First-principles data

Crystal, Symmetry, System, Method, Remark, Result
diamond cubic Si, Fd-3m, "As-C pair (As_{Si}–C_{i}), charge state +1", r2SCAN, such values missed their lab check; one k-point can split like atoms by about 0.3 eV; the frozen core may make Si's shifts 10 to 20% too large, initial-state Si 2p binding-energy shift from the perfect crystal (one atom 1.3 Å from the defect's centre) 0.83 eV; initial-state Si 2p binding-energy shift from the perfect crystal (one atom 2.6 Å from the defect's centre) 0.71 eV; initial-state Si 2p binding-energy shift from the perfect crystal (one atom 2.9 Å from the defect's centre) 0.45 eV; initial-state Si 2p binding-energy shift from the perfect crystal (one atom 3.0 Å from the defect's centre) 0.77 eV; initial-state Si 2p binding-energy shift from the perfect crystal (one atom 3.1 Å from the defect's centre) 0.81 eV; initial-state Si 2p binding-energy shift from the perfect crystal (one atom 3.2 Å from the defect's centre) 0.15 eV
beta-Si3N4, -, "As atom occupying a N lattice site (AsN), charge state +2, at the N site with 3 Si neighbors at 1.73 Å", r2SCAN, such values missed their lab check; the frozen core may make Si's shifts 10 to 20% too large, initial-state Si 2p binding-energy shift from the perfect crystal (mean over 3 atoms 2.2 Å from the defect's centre) 1.04 eV; initial-state Si 2p binding-energy shift from the perfect crystal (mean over 3 atoms 3.1 Å from the defect's centre) 1.51 eV
α-quartz SiO2, P3221, "Zr-O pair (Zr_{Si}–O_{i}), charge state -2", r2SCAN, such values missed their lab check; the frozen core may make Si's shifts 10 to 20% too large, initial-state Si 2p binding-energy shift from the perfect crystal (one atom 1.4 Å from the defect's centre) -2.14 eV; initial-state Si 2p binding-energy shift from the perfect crystal (one atom 3.3 Å from the defect's centre) -1.41 eV; initial-state Si 2p binding-energy shift from the perfect crystal (one atom 3.8 Å from the defect's centre) -1.90 eV
4H-SiC, -, "W atom occupying a Si lattice site (WSi), polytype 4H, defect charge +2, Si position with 4-fold C coordination at 1.88-1.89 Å", r2SCAN, such values missed their lab check; the frozen core may make Si's shifts 10 to 20% too large, initial-state Si 2p binding-energy shift from the perfect crystal (mean over 9 atoms 3.1 Å from the defect's centre) 0.95 eV; initial-state Si 2p binding-energy shift from the perfect crystal (one atom 3.2 Å from the defect's centre) 0.97 eV